Computed values

compound & case & method & remark & core-level Ga 2p binding-energy shift (relative to its element's mean in the defect-free film) [eV] \\
\hline
amorphous GaZnO_x (Ga/Zn = 2/1) & Ga atom (with a share of the trapped electrons; neighbours O at 1.83, 1.86 and 1.91 Å; nearest metal Zn at 2.49 Å; 1.57 Å from the defect) at an O vacancy (charge 0; the missing O was bonded to 2 Ga and 1 Zn; nearest metals Ga at 1.5 Å, Ga at 1.6 Å, Zn at 1.6 Å, Zn at 3.7 Å and Ga at 3.8 Å) & HSE06 ΔSCF on r2SCAN geometries & not checked against measurements; a learned potential made the glass & -0.24 \\